DFT results

[PBEsol] MoNbAs3 [C2/m], neutral As vacancy (next to 3 Mo and 1 Nb), 30-atom cell, from the pure elements: defect formation energy = 3.0 eV
[PET-OMAD-S (machine-learned potential)] monoclinic Ta₄W₃(010) [No. 8], 4.8 Å thin film: surface energy = 3.4 J/m²
[HSE06] 2H-YCuO2 [P63/mmc], Bi substituting for Cu, 1 in 8 (remark: doubtful: the run may have ended in a false, metastable or unconverged electronic or spin state): calculated widest gap near the Fermi level = 1.573 eV, calculated gap between filled and empty levels = 0.000 eV, net spin moment of the cell = 0.500 μB, largest spin moment on one atom = 0.161 μB [observed: undoped YCuO2 (phase not stated): optical gap = 3.5 eV]
[r²SCAN] monoclinic Pd₂Si₃Y₃ [No. 11], neutral Pd vacancy (VPd), pure-element reservoirs, 32-atom supercell: defect formation energy = 2.6 eV
[r2SCAN-L] NiCuAl4 [P-3m1], neutral Al vacancy (12-fold site), 24-atom cell, from the pure elements (remark: doubtful: it includes the strain energy of another functional's geometry): defect formation energy = 1.1 eV
[HSE06] monoclinic Ga₂Ge₂O₇(010) [No. 12], 4.3 Å thin film: electron affinity = 3.9 eV
[r²SCAN] A15 AuZr₃, substitutional Cu on the Au site (CuAu), 1 of 8 replaced: density of states within about 0.4 eV of the Fermi level = 0.963 states/eV per atom
[PBEsol+D3(BJ)] trigonal BiBr₆CsSr [No. 149], neutral antisite Bi on the Br sublattice (BiBr), pure-element reservoirs, 27-atom supercell (remark: doubtful: it includes the strain energy of another functional's geometry): defect formation energy = 4.1 eV
[PBEsol] cubic HfMoZnZr [No. 216], neutral Mo vacancy (VMo), pure-element reservoirs, 32-atom supercell: defect formation energy = 0.7 eV
[r2SCAN-L] orthorhombic Na₂PtSe₂ [No. 36]: calculated band gap = 1.0 eV
[HISS] WMn2Si [Fm-3m], Ta substituting for W, 1 in 8: density of states within about 0.4 eV of the Fermi level = 0.432 states/eV per atom
[r²SCAN] trigonal C₂NTaTi₂(101̄0) [No. 164], 10.6 Å thin film: surface energy = 3.6 J/m²
[PET-MAD-S 1.6 (machine-learned potential)] triclinic As₃Ga₂In₄Sb₃ [No. 1], neutral In vacancy (VIn) (site 3 of 4), pure-element reservoirs, 36-atom supercell: defect formation energy = 3.1 eV
[HSE06] L21 Co₂GaMn: density of states within about 0.4 eV of the Fermi level = 0.325 states/eV per atom, spin polarisation near the Fermi level = -22.70 %, largest spin moment on one atom = 4.005 μB [observed: ordered moment = 3 μB (L21, for Mn)]
[vdW-DF2] GeSb4S7 [P21/m], P substituting for S (site 6 of 7), 1 in 28: substitution energy = 1.8 eV
[rMS-RPBEl] B1 ScSe, substitutional Zn on the Sc site (ZnSc), 1 of 16 replaced (remark: doubtful: it includes the strain energy of another functional's geometry): substitution energy = 2.1 eV